Calculated properties

Rh₂PtRb₂S₄ (Fmmm, #69)
functional: DFT (r2SCAN)
formation energy: -0.82 eV per atom

Ir₄MnLa₂Ge₃ (P4̄m2, #115)
functional: DFT (r2SCAN)
volume: 18.7 Å³ per atom